{"compound": "InGaZnO4 (amorphous)", "system": "O atom (bonded to 1 In, 1 Ga and 1 Zn; 3.03 Å from the defect) at an O vacancy (charge 0; the missing O was bonded to 2 In and 1 Zn; nearest metals In at 1.7 Å, In at 2.0 Å, Zn at 2.6 Å, Ga at 3.4 Å and Ga at 3.7 Å)", "method": "HSE06 on r²SCAN geometries", "remark": "such values missed their lab check; a learned potential made the glass", "¹⁷O NMR quadrupolar coupling parameter C_Q [MHz]": 5.33}